DFT results

CdIr2Sn2 (P-3m1) was studied in CHGNet 0.3.0 (machine-learned potential) (remark: without LO-TO splitting), where its highest Γ-point phonon frequency equals 121 cm⁻¹.

Within HSE, tetragonal NaAgCdSnS$_4$ (I-4, No. 82) (remark: doubtful) is found to have a hole eff. mass (directional harmonic avg.) of 0.656 m₀.

orthorhombic InAl$_2$B$_2$N$_5$ (Imm2, No. 44) was studied in HSE, where its lowest optical-branch frequency at the BZ center (negative for an imaginary mode) equals 139.4 cm⁻¹.

Within vdW-DF3-opt1, tetragonal Zn$_4$S$_3$Te (I-42m, No. 121) is found to have a hole eff. mass (directional harmonic avg.) of 0.297 m₀.

Within DFT-LDA, orthorhombic HfSnO$_4$ (Cmmm, No. 65) (-4.5% isotropic strain within the (001) plane) is found to have a computed band-gap energy of 2.41 eV.

orthorhombic Si$_7$C (Pmm2, No. 25) (-0.8% [100] uniaxial strain) was studied in HSE, where its volume equals 17.1 Å3/atom.

monoclinic SrCaBi$_4$O$_8$ (Cm, No. 8) was studied in PET-OMAD-S+D3(BJ) (machine-learned potential), where its volume equals 16.1 Å3/atom.

Within PET-OMAD-S (machine-learned potential), hexagonal SrAl$_2$P$_2$ (P6$_3$/mmc, No. 194) is found to have a K$_0$ of 65 GPa.

Within HSE, tetragonal Li$_4$CuSi (P4/mmm, No. 123) is found to have a volume of 19.2 Å3/atom.

Within GGA-PBEsol, cubic RbTaF$_3$ (Pm-3m, No. 221) (-1.5% isotropic strain within the (001) plane) is found to have an average DOS within approximately ±0.2 eV of the Fermi level of 1.035 states/eV per atom and an average in-plane stress (tensile positive) of -2.088 GPa.

AgPtSb (F-43m) (on the lattice of CuPtSb) was studied in GGA-PBEsol (remark: doubtful: differences from other cells or methods may come from unequal k-meshes, smearings or other settings), where its e-ph coupling constant equals 2.421 and its electronic mean free path at T = 300 K equals 1.723 nm.

Within GGA-PBEsol, rhombohedral BaPdAgIn (R3m, No. 160) is found to have a mean ρ$_0$ × λ over crystal directions of 15.24 10⁻¹⁶ Ω m², a (ρλ)_ab of 11.92 10⁻¹⁶ Ω m², a ρ × λ parallel to the c axis of 34.33 10⁻¹⁶ Ω m², a Poisson's ratio (Voigt–Reuss–Hill average) of 0.314, a polycrystalline longitudinal elastic wave velocity v$_l$ of 3.207 km s⁻¹ and a v$_t$ (polycrystal) of 1.671 km s⁻¹.

orthorhombic In$_5$P$_3$Sb$_2$ (Imm2, No. 44) was studied in GGA-PBEsol, where its volume equals 28.7 Å3/atom.

trigonal CTiV (P-3m1, No. 164) (2:2 superlattice) was studied in DFT-LDA, where its computed band-gap energy equals 0.00 eV.

trigonal In$_4$Al$_2$N$_5$As (P3m1, No. 156) was studied in PET-MAD-S 1.6 (machine-learned potential), where its G$_H$ equals 48.93 GPa, its isotropic Young's modulus in the Voigt–Reuss–Hill (VRH) scheme equals 130.3 GPa, its C11 equals 193.3 GPa, its C12 equals 97.63 GPa, its C13 equals 86.97 GPa and its C33 equals 230.5 GPa.

trigonal TiSi$_4$C$_5$ (P3m1, No. 156) was studied in PBEsol+SOC, where its electron effective mass m* equals 1.17 m₀.

CaCuO2 (P4/mmm) (+3% biaxial strain in the (100) plane) was studied in DFT-LDA, where its computed band-gap energy equals 0.00 eV. In the lab, unstrained CaCuO2 (P4/mmm) shows a band gap of 1.5 eV.

Within SOGGA11, tetragonal LaAgGa$_6$ (P4/mmm, No. 123) is found to have an average DOS within approximately ±0.2 eV of the Fermi level of 0.259 states/eV per atom.

rhombohedral Na$_2$SrPbCl$_6$ (R3, No. 146) was studied in GGA-PBEsol, where its K$_0$ equals 22 GPa.

Tl2SnZn2Te4 (C2/m) was studied in MS0, where its computed band-gap energy equals 0.35 eV.

HfCuIn (Immm) was studied in PET-OMAD-S (machine-learned potential), where its lowest optical-branch frequency at the BZ center (negative for an imaginary mode) equals 19.36 cm⁻¹.

monoclinic Ga$_3$AlP$_2$N$_2$ (Pm, No. 6) was studied in MACE-MPA-0 (machine-learned potential), where its polycrystalline longitudinal elastic wave velocity v$_l$ equals 5.580 km s⁻¹, its v$_t$ (polycrystal) equals 3.042 km s⁻¹ and its Debye temperature from elastic constants equals 403.6 K.

Within r²SCAN, trigonal BaCd$_2$O$_3$ (P-3m1, No. 164) is found to have a ΔH$_f$ of -1.70 eV atom⁻¹.

Within r²SCAN, monoclinic CaGe$_2$O$_5$ (+2% equibiaxial strain in (001), other strain components zero) is found to have an avg. NN distance r$_{NN}$ of 1.851 Å, a minimum distance from Ca to its nearest neighbors of 2.321 Å and a longest Ca–X distance (X = first-shell neighbor) of 2.504 Å.